{"compound": "amorphous InGaZnO4 (cooled at 270 K/ps)", "system": "O atom (bonded to 2 In, 1 Ga and 1 Zn; 3.92 Å from the defect) at interstitial H (charge -1; as a hydroxyl; nearest metals Ga at 2.2 Å, Ga at 2.3 Å, Ga at 2.6 Å, Zn at 2.7 Å and Ga at 2.8 Å)", "method": "HSE06 on r2SCAN geometries", "remark": "such values missed their lab check; a learned potential made the glass; metals trap two of the electrons, and in HSE06 such forms are almost never as stable as charge +1; includes a lasting rearrangement of the glass", "quadrupole coupling C_Q of ¹⁷O [MHz]": -2.02}